Simulation summary

rhombohedral CaBi2Te4 (R-3m); r2SCAN+rVV10; formation energy: -0.7 eV per atom